Compound & Space group & Case & Method & Remark & Result & observed \\
\hline
I-42d CuAlSe2(110) on R3c BiAlO3(11-20) & - & - & r2SCAN+rVV10 & - & interface dipole Δ 1.93 eV & - \\
chalcopyrite CuGaS2 & I-42d & on the r2SCAN structure & G0W0@PBE & - & calculated E$_{g}$^dir 2.08 eV & band gap 2.5 eV (chalcopyrite, 298 K, direct) \\
Fe$_{3}$Ni$_{2}$Rh & #65 & - & r2SCAN + spin-orbit coupling & - & orbital moment μ$_{L}$ of Rh for spins parallel to the c axis 0.036 μB; orbital contribution to the Rh magnetic moment with spins oriented along the a axis 0.038 μB & - \\
CdZn$_{2}$Se$_{3}$ & #9 & - & r2SCAN+rVV10 & - & one-dimensional rms displacement of Cd atoms at 0 K 0.046 Å; one-dimensional rms displacement of Zn atoms at 0 K 0.049 Å; one-dimensional rms displacement of Se atoms at 0 K 0.043 Å & - \\
La$_{2}$Cu$_{3}$Au & #69 & - & r2SCAN meta-GGA & - & EFG V$_{zz}$ (Au) 30.5 ×10²¹ V/m²; electric field gradient asymmetry η at the gold nucleus 0.03; magnitude of e²qQ/h at the Au site 404 MHz; highest ν$_{NQR}$(Au) 202 MHz & - \\
Cs$_{2}$IrBrCl$_{5}$ & #107 & - & r2SCAN+rVV10 & - & mean Bader effective charge Q$_{B}$ of Cs 0.87 e; mean Bader effective charge Q$_{B}$ of Ir 1.19 e; mean Bader effective charge Q$_{B}$ of Br -0.39 e; mean Bader effective charge Q$_{B}$ of Cl -0.51 e & - \\
amorphous Bi$_{20.6}$Si$_{14.3}$Zr$_{1.8}$O$_{63.2}$ & - & - & r2SCAN meta-GGA & a learned potential made the glass & ε$_{s}$ 18.092 & - \\
scrutinyite (lead dioxide) & - & (120) surface, O termination above O and O and, on the other side, Pb termination above Pb & r2SCAN meta-GGA & - & averaged surface energy E$_{surf}$ 0.82 J m-2; mean tensile surface stress τ (in-plane average) 0.3 N/m & - \\
Rh$_{4}$IrPt$_{3}$ & #12 & - & r2SCAN meta-GGA & - & EFG V$_{zz}$ (Ir) -1.28 ×10²¹ V/m²; electric field gradient asymmetry η at the iridium nucleus 0.86; magnitude of e²qQ/h at the Ir site 25.2 MHz; highest ν$_{NQR}$(Ir) 14.1 MHz & - \\
Mn$_{2}$FeAuN & #123 & - & r2SCAN meta-GGA & - & EFG V$_{zz}$ (Mn) -3.41 ×10²¹ V/m²; electric field gradient asymmetry η at the manganese nucleus 0.60; magnitude of e²qQ/h at the Mn site 27.2 MHz; highest ν$_{NQR}$(Mn) 7.68 MHz; EFG V$_{zz}$ (Fe) 1.35 ×10²¹ V/m² & - \\
Y5AlSn2 & I4/mcm & - & r2SCAN meta-GGA & - & EFG V$_{zz}$ (Al) -0.05 ×10²¹ V/m²; electric field gradient asymmetry η at the aluminum nucleus 0.00; magnitude of e²qQ/h at the Al site 0.171 MHz; highest ν$_{NQR}$(Al) 0.051 MHz & - \\
WCrB$_{2}$ & #38 & - & r2SCAN + spin-orbit coupling & - & orbital contribution to the Cr magnetic moment with spins oriented along the a axis 0.034 μB; orbital moment μ$_{L}$ of Cr for spins parallel to the c axis 0.010 μB & - \\
Ba2BiSbO6 & C2/m & W on Sb's site & r2SCAN with HSE06 band edges & further charges may be stable & ZPL for capture of a valence-band hole (initial charge state 0) 2.22 eV; d$_{FC}$ (hole capture, initial charge state 0) 0.86 eV; average phonon energy ⟨ħω⟩ for hole trapping at a defect of charge 0 78 meV; lower-bound estimate of the Huang–Rhys parameter S for hole trapping in charge state 0 11.0; classical barrier for nonradiative hole capture in charge state 0 0.54 eV; emission peak energy for radiative hole capture in charge state 0 1.36 eV & - \\
MnCuAu$_{2}$ & #59 & - & r2SCAN + spin-orbit coupling & - & Mn orbital moment for magnetization along the b axis -0.009 μB; orbital moment μ$_{L}$ of Mn for spins parallel to the c axis 0.003 μB & - \\
C$_{28}$H$_{22}$Cl$_{4}$O$_{4}$ & #2 & - & r2SCAN+rVV10 shifted to the HSE06 gap & - & real refractive index (589 nm) 1.77 & - \\
orthorhombic-I hafnia & #61 & Ni$_{\mathrm{Hf}}$ defect & r2SCAN with HSE06 band edges & further charges may be stable & (4+/3+) defect level above the top of the valence band 0.54 eV & - \\
CuRhF6 & R-3 & at 600 K & r2SCAN meta-GGA & - & third- to second-order force ratio F$_{3}$/F$_{2}$ in percent at classical thermal displacements 25; percent of heat-carrying phonon scattering due to four-phonon processes 12; 100 × κ$_{C}$/(κ$_{P}$ + κ$_{C}$) 11 & - \\
Al$_{2}$S$_{3}$ (aluminium sulfide) & #141 & Ti$_{\mathrm{Al}}$ defect, site 16h at 0 0.02 0.67 & DD-RSH-CAM & - & (0/-) defect level below the bottom of the conduction band 0.34 eV & - \\
ordered Hg$_{0.2}$Cd$_{0.8}$Se & #160 & holes & r2SCAN + spin-orbit coupling & The undoped crystal's own electrons and holes change the coefficient by 10 μV/K or more up to 10¹⁸ per cm³ at 600 K and up to 10¹⁹ at 900 K, and the second set's often at heavier doping and lower temperature too. Those values, of which some even have their sign reversed, hang on the gap, and on giving electrons and holes the same relaxation time. r2SCAN usually makes a gap too narrow. HSE06 gives these bands a gap of 0.86 eV & peak relaxation-time-normalized power factor at 600 K 13 ×10¹⁰ W/(m K² s); peak relaxation-time-normalized power factor at 900 K 26 ×10¹⁰ W/(m K² s) & - \\
Hf$_{2}$N$_{2}$Se & #194 & - & HSE06 + spin-orbit coupling & - & intrinsic carrier concentration n$_{i}$ at T = 600 K 5.3e+13 per cm³ & - \\
Mg$_{2}$PN$_{3}$ & #36 & Sc$_{\mathrm{Mg}}$ defect & r2SCAN with HSE06 band edges & - & unpaired electron count at charge -2 1 & - \\
YIn$_{7}$ & #225 & - & r2SCAN meta-GGA & - & energy above hull (E$_{hull}$) 52 meV per atom & - \\
I4/mmm Bi2O2Se(103) on P-4m2 InGaP2(100) [zincblende (110)] & - & - & r2SCAN+rVV10 with HSE06 band edges & - & band offset CBM(film) − CBM(substrate) -1.58 eV & - \\
TiB(001) on an YMg(100) substrate & - & - & r2SCAN+rVV10 & the work of separation and contact potential missed their lab checks & interfacial contact potential 0.61 eV & - \\
ZrTi$_{2}$AuO & #123 & - & r2SCAN meta-GGA & - & EFG V$_{zz}$ (Au) 6.89 ×10²¹ V/m²; electric field gradient asymmetry η at the gold nucleus 0.00; magnitude of e²qQ/h at the Au site 91.1 MHz; highest ν$_{NQR}$(Au) 45.6 MHz & - \\
NbAs(001) contact on ZnSnO$_{3}$(11$\bar{2}$0) & - & - & r2SCAN+rVV10 with HSE06 band edges & this method failed a lab check: a barrier's change between two metals on one substrate & E$_{c}$ − E$_{F}$ at the interface -0.19 eV & - \\
C$_{15}$H$_{15}$NSe$_{2}$ & #2 & P$_{\mathrm{N}}$ defect, in equilibrium with the phases into which the crystal would decompose & r2SCAN+rVV10 with HSE06 band edges & - & E$_{form}$ at the VBM (q = +2) 3.25 eV & - \\
Li$_{2}$ScIO$_{6}$ & #146 & Mg$_{\mathrm{Sc}}$ defect, in equilibrium with the phases into which the crystal would decompose & r2SCAN with HSE06 band edges & further charges may be stable & defect formation energy at mid-gap 0.30 eV & - \\
AgBIF$_{4}$ & #12 & - & r2SCAN+rVV10 shifted to the HSE06 gap & - & α$_{direct}$ at λ = 589 nm 6.5 per μm & - \\
Na5HgS3 & C2/c & - & r2SCAN meta-GGA & - & EFG V$_{zz}$ (Hg) -10.5 ×10²¹ V/m²; electric field gradient asymmetry η at the mercury nucleus 0.71; magnitude of e²qQ/h at the Hg site 98.1 MHz; highest ν$_{NQR}$(Hg) 53.0 MHz & - \\
TiPt$_{2}$Zn & #139 & - & r2SCAN meta-GGA & - & EFG V$_{zz}$ (Pt) -3.22 ×10²¹ V/m²; electric field gradient asymmetry η at the platinum nucleus 0.00 & - \\
Mn$_{3}$Ca/a-SiO$_{2}$ stack & - & - & r2SCAN meta-GGA & a learned potential made the glass; the effective work function missed its lab check & ideal work of separation with unrelaxed surfaces 1.934 J m-2 & - \\